Simulation summary

Crystal, Case, Method, Remark, Transition level above valence band of Si0.75Ge0.25 (+2/0) [eV], Transition level below conduction band of Si0.75Ge0.25 (+2/0) [eV], Transition level above valence band of amorphous SiO2 (+2/0) [eV], Transition level below conduction band of amorphous SiO2 (+2/0) [eV]
O vacancy near the interface of SiO2 on Si0.75Ge0.25(110) strained to Si, "site in the amorphous SiO2 film, 5.1 Å off interface 1, CN = 2 (Si)", HSE06 hybrid DFT, one site in one model; one charge is only metastable; its rebonding leaves an atom further out short of a bond; the defect moves or rebonds away from this site; not converged with the cell's size; this method missed its lab check, -0.59, 1.48, 3.23, 4.24